First-principles data

Calculations on Sr3Y8CuF32 (space group P1) with r2SCAN0 yield a theoretical band gap of 6.62 eV.
Calculations on CsLiMg$_3$(BF$_4$)$_8$ (space group P$\bar{3}$) with r2SCAN yield a theoretical band gap of 9.13 eV.
With r2SCAN+rVV10, we obtain for CsNi$_3$In$_4$ intermetallic (space group R$\bar{3}$m) a theoretical band gap of 0.00 eV.
Calculations on Mn2Cu2Sn3 (space group Pnma) with r2SCAN yield a theoretical band gap of 0.00 eV.